Calculations on the complex formed by a B-for-Al substitution and a Li-for-Al substitution in AlN (charge 0, spin 1, about C1 symmetry, nucleus: Al with 4 N at 1.87 to 1.91 Å, 3.03 Å from the atom with the most spin) with hybrid DFT (HSE06) yield a ²⁷Al nuclear quadrupole coupling constant (NQCC) of 4.98 MHz, an asymmetry of the EFG tensor of 0.08, a Voronoi spin population of the atom of -0.001 electrons, a s contribution to the site's PAW-sphere spin magnetisation of -0.003 electrons, a p-orbital spin population in the atom's PAW sphere of -0.005 electrons and a d-orbital spin population in the atom's PAW sphere of 0.004 electrons.
With r²SCAN on HSE06 geometries, we obtain for a Ru interstitial defect in corundum (Al2O3) (charge 0, spin 1, about S6 symmetry, nucleus: Al with 6 O at 1.84 to 2.13 Å and 1 Ru at 2.20 Å, 2.2 Å from the atom with the most spin, mean of 2 alike) (remark: the ground state is unsure) a ²⁷Al nuclear quadrupole coupling constant (NQCC) of -10.3 MHz and a Voronoi spin population of the atom of -0.010 electrons.